Calculated properties

We ran r2SCAN ΔSCF on r2SCAN+rVV10 geometries on a surface O atom (bonded to H and Al, and to Si of the adsorbate; 0.1 Å below the adsorbate-free surface's top heavy atom) beside intact adsorbed Si2Cl6 on amorphous Al₂O₃ surface with OH at an areal density of 7.2 nm⁻² (coverage 0.90 per nm²) (remark: its lab check passed, but had no case like this; one small patch, and a learned potential made the glass; the surface is metastable, as it has a lower form; a bond of the surface opens) and found that its core-level O 1s binding energy (from the vacuum level of the adsorbate-free surface, calibrated to one measured line) is 538.75 eV, its core-level O 1s binding-energy shift (relative to the substrate's own line) is 2.72 eV, its initial-state part of the O 1s shift (relative to the substrate's own line) is 2.25 eV and its final-state (screening) part of the O 1s shift (relative to the substrate's own line) is 0.47 eV.
We ran HSE06 ΔSCF on r2SCAN+rVV10 geometries on a surface O atom (bonded to Si; accepting an H bond from N, accepting an H bond from O; 0.1 Å below the adsorbate-free surface's top heavy atom) beside reacted Sn(NMe2)4 (turned into C8H26N4Sn (with H2 from the slab, on O)) on α-quartz SiO₂(0001) with a geminal silanol density of 9.7 nm⁻² (coverage 0.70 per nm²) (remark: its lab check passed, but had no case like this; other products may be lower) and found that its core-level O 1s binding energy (from the vacuum level of the adsorbate-free surface, calibrated to one measured line) is 535.54 eV and its core-level O 1s binding-energy shift (relative to the substrate's own line) is -2.44 eV.
We ran r2SCAN ΔSCF on r2SCAN+rVV10 geometries on an O atom (bonded to C, and to Hf of the surface; O-C 1.28 Å, O-surface Hf 2.22 Å) of intact adsorbed Mo(CO)6 on monoclinic HfO₂(-111) hydroxylated to 2.3 bridged and 2.3 terminal OH groups/nm² (coverage 0.76 per nm²) (remark: its lab check passed, but had no case like this; a bond of the surface opens) and found that its core-level O 1s binding energy (from the vacuum level of the adsorbate-free surface, calibrated to one measured line) is 536.50 eV, its core-level O 1s binding-energy shift (relative to the substrate's own line) is 1.29 eV, its initial-state part of the O 1s shift (relative to the substrate's own line) is 0.78 eV and its final-state (screening) part of the O 1s shift (relative to the substrate's own line) is 0.51 eV.